We ran transition-state theory on optB88-vdW//r2SCAN+rVV10 on the reaction SiMe3(OMe) → SiMe3* + OMe* (SiMe3(OMe) = methoxytrimethylsilane) on bare Cu(111) (0.88 nm² cell, gas at 10 Pa) (remark: r2SCAN+rVV10 missed its lab check on sticking probabilities; the product can fall back, so it assumes a further step that takes 1 s; with estimated vibrations) and found that its log10 of the net rate per site in s⁻¹, ignoring competing reactions (150 °C) is -15.8, its log10 of the net rate per site in s⁻¹, ignoring competing reactions (250 °C) is -15.5, its log10 of the net rate per site in s⁻¹, ignoring competing reactions (350 °C) is -15.3 and its log10 of the net rate per site in s⁻¹, ignoring competing reactions (450 °C) is -15.2. When interstitial Ti in monoclinic hafnium(IV) oxide (total spin moment of 1 μB in the +3 charge state and 0 μB in the +2 charge state) is calculated with DFT (r2SCAN) (remark: the spin is unsure; such energies were too low in their lab check), the vertical emission energy if radiative (electron capture at charge +3) is 1.27 eV and the vertical photoionization energy (electron release from charge +2) is 2.98 eV. When the decomposition of surface-bound MoO2Cl2 to surface-bound MoO2Cl and Cl on Mo(110) with 10.7 coadsorbed O atoms per nm² (in-plane cell area 1.12 nm²) is calculated with rev-vdW-DF2 (remark: this method missed its lab check on clean surfaces' barriers; the layer has a lower arrangement that the search missed; the barrier may be far too high, as the path may not begin at the reactant's lowest pose; the layer rearranges into a higher form than its reference, and a lower one may exist; no saddle was found on the path), the energy of the proposed path's top relative to the gas-phase reactant is -1.92 eV and the energy of the proposed path's top less that on the clean surface, both relative to the gas is 2.57 eV. We ran r2SCAN ΔSCF on r2SCAN+rVV10 geometries on a P atom (bonded to 3 H, and to Ru of the surface) of intact adsorbed PH3 on bare RuAl(110) (coverage 1.00 per nm²) (remark: not checked against measurements; at best metastable, as a reacted form is lower) and found that its core-level P 2p3/2 binding-energy shift (relative to P bonded to 3 H in gaseous PH3, after adding the adsorbate-free surface's work function) is -1.71 eV, its initial-state part of the P 2p3/2 shift (relative to P bonded to 3 H in gaseous PH3, after adding the adsorbate-free surface's work function) is 1.45 eV and its final-state (screening) part of the P 2p3/2 shift (relative to P bonded to 3 H in gaseous PH3, after adding the adsorbate-free surface's work function) is -3.16 eV. We ran B2GP-PLYP-D3(BJ)//ωB97X-D3(BJ) on the gas-phase dissociative electron attachment e⁻ + SiMe2(NEt2) → SiMe2 + NEt2⁻ (remark: not checked against measurements) and found that its thermochemical threshold energy at 0 K is 2.27 eV. We ran r2SCAN on r2SCAN+rVV10 geometries on a Cl atom (bonded to Si of the surface) of reacted Si(nPr)Cl3 (split into C3H7Cl2Si (on O) and Cl (on Si)) on dehydrated a-SiO2 (strained, exposed Si sites, 1.4 free OH nm⁻²) (0.69 nm⁻² coverage) (remark: one small patch, and a learned potential made the glass; the surface is metastable, as it has a lower form; other products may be lower) and found that its Bader charge of Cl (ground state) is -0.76 e, its Bader charge of Cl (with the core hole, counting its charge) is 0.04 e and its adsorbate's gain of Bader electrons with the core hole (which overstates the charge transfer) is 0.18. When interstitial C in β-gallium sesquioxide (space group C2/m) (charge +4, Cs symmetry, local vibrational mode: the highest of 4 found about its light atoms, mainly a stretch of O-C) is calculated with DFT (r2SCAN) (remark: its lab check passed, but had no case like this; further local modes may be missing), the harmonic wavenumber is 1432 cm-1, the harmonic wavenumber (¹³C in place of ¹²C at the defect's C) is 1391 cm-1 and the harmonic wavenumber (¹⁸O in place of ¹⁶O at an O 1.29 Å from the defect's C) is 1419 cm-1. We ran PBEsol (partly with r2SCAN force constants) + T-matrix and Boltzmann transport on Hf replacing Ga in cubic gallium monophosphide (q = +1, defect density 1×10²⁰ cm⁻³, without phonon-carrier scattering) (remark: the same calculation in r2SCAN missed its lab check on dopants that give free carriers; from a small supercell, whose images affect the defect strongly) and found that its lattice thermal conductivity at 300 K (with only the defect's mass change) is 36.4 W/(m K). We ran RPBE//rev-vdW-DF2 on SiFN(CH3)2* → N(CH3)2* + SiF* on Si-terminated NbSi2(10-12) (remark: the barrier may be too low, as DFT didn't follow the whole path) and found that its activation barrier from the adsorbed reactant is 0.28 eV. When Cl interstitial in amorphous In-Ga-O (In:Ga = 2:1) (at a site where it relaxes in charge state -1 to a chloride ion with Cl–In bond lengths of 2.54, 2.66 and 2.68 Å, Fermi level at the CBM, relative to ½Cl2) is calculated with DD-PBE0 (remark: a learned potential made the glass; not checked against measurements; one site in one model), the formation energy (charge -1) is -0.73 eV. When decohesion at a (111) layer of zirconium atoms substituting for aluminum in aluminium (space group Fm-3m) (3.63 Zr atoms/nm² (1 per 4 primitive surface cells), charge-neutral supercell, cleaved between atomic layers 2.30 Å apart) is calculated with DFT (r2SCAN), the rigid separation energy (at a rigid opening of 0.25 Å) is 0.147 J/m², the rigid separation energy (at a rigid opening of 0.45 Å) is 0.401 J/m², the rigid separation energy (at a rigid opening of 0.52 Å) is 0.499 J/m², the rigid separation energy (at a rigid opening of 0.65 Å) is 0.681 J/m², the rigid separation energy (at a rigid opening of 0.9 Å) is 0.998 J/m² and the rigid separation energy (at a rigid opening of 1.4 Å) is 1.470 J/m². We ran PBEsol ΔSCF on r2SCAN+rVV10 geometries on a C atom (in CH3; bonded to 3 H, and to Al of the surface; one of 2 alike) of reacted InMe3 (split into CH3In (on O) and 2 × CH3 (on Al)) on clean (0001)-oriented α-Al2O3 surface (0.73 nm⁻² coverage) (remark: not checked against measurements; other products may be lower) and found that its core-level C 1s binding-energy shift (relative to C bonded to 3 H and In in gaseous InMe3) is -1.07 eV.